KTlHg2S4 in I222 by HSE06 hybrid DFT => theoretical E_g (direct) 2.64 eV
Bi2Te3 (bismuth(III) telluride) in P-3m1, no. 164 by HSE06 hybrid DFT => theoretical E_g (direct) 1.06 eV [experiment: Bi2Te3 (R-3m): smallest direct gap = 0.18 eV]
double perovskite NbScBa2O6 in Fm-3m, no. 225 by HSE06 hybrid DFT => theoretical E_g (direct) 4.23 eV
YCs3I6 in P2_1/c, no. 14 by PBE0 => theoretical E_g (direct) 5.38 eV, crystallographic density D_x 3.77 g/cc, E_compound − E_competing phases 10 meV/atom